DFT results

| formula | symmetry | case | functional | remark | defect formation energy [eV] |
|---|---|---|---|---|---|
| GaIr7 | Fm-3m, #225 | neutral vacancy on the gallium sublattice, 32-atom cell, Ga-rich | PBEsol | doubtful | 2.4 |
| AuNaPbTe2 | P-1, #2 | neutral lead interstitial, 30-atom cell, from the pure elements | r2SCAN | - | 1.5 |
| Co6IrTi | P4/mmm, #123 | neutral vacancy on the cobalt sublattice (next to 8 Co and 4 Ti), 32-atom cell, from the pure elements | PBEsol | - | 1.8 |
| As5Ca8P | I-4, #82 | neutral vacancy on the calcium sublattice (site 1 of 2), 28-atom cell, from the pure elements | r2SCAN | - | 3.0 |
| CoIrO8Rh2 | Cmmm, #65 | neutral vacancy on the rhodium sublattice, 24-atom cell, from the pure elements | r2SCAN | doubtful: it includes the strain energy of another functional's geometry | 5.3 |
| Mg2Rh2Sr | I4/mmm, #139 | neutral hydrogen interstitial, 25-atom cell, from the pure elements | SevenNet-0 (machine-learned potential) | - | -0.7 |
| CaCu2Ge2Y | P-3m1, #164 | neutral vacancy on the copper sublattice, 24-atom cell, from the pure elements | PBEsol | - | 1.0 |
| Hg3ZrS2Cl6 | P21/c | neutral Cl-on-S antisite, 48-atom cell, from the pure elements | PBEsol | - | 1.0 |
| BaGd2O4 | Fd-3m, #227 | neutral vacancy on the barium sublattice, 28-atom cell, from the pure elements | HSE06 | doubtful: it includes the strain energy of another functional's geometry | 9.4 |
| Mo2Nb2Si10Ta | Fmmm, #69 | neutral vacancy on the molybdenum sublattice, 45-atom cell, from the pure elements | r2SCAN+SOC | - | 5.0 |
| Al2Au4MgSc | R-3m, #166 | neutral antisite gold on the scandium sublattice, 32-atom cell, from the pure elements | r2SCAN | - | 2.3 |
| S4Se6Sn5 | P3m1, #156 | neutral vacancy on the sulfur sublattice (site 4 of 4), 45-atom cell, from the pure elements | PET-OMat-S+D3(BJ) (machine-learned potential) | - | 1.5 |
| Hf2Se3Te | P3m1, #156 | neutral vacancy on the selenium sublattice (site 4 of 6), 36-atom cell, from the pure elements | HSE06+D3(BJ) | doubtful: it includes the strain energy of another functional's geometry | 4.6 |
| CrN2W | Cm, #8 | neutral nitrogen interstitial, 32-atom cell, from the pure elements | SevenNet-l3i5 (machine-learned potential) | - | 1.8 |
| Ga2IrSr2 | C2/m, #12 | neutral vacancy on the strontium sublattice (next to 5 Ga and 3 Ir), 30-atom cell, from the pure elements | PBEsol | - | 2.5 |
| Al2Te3 | I41md, #109 | neutral vacancy on the tellurium sublattice (2-fold site), 40-atom cell, Te-rich | PET-OMat-S (machine-learned potential) | - | 2.3 |